compound  symmetry  functional  DOS near E_F (about ±0.4 eV) [states/eV per atom]
TiB2  P-3m1, no. 164  r²SCAN+rVV10  0.129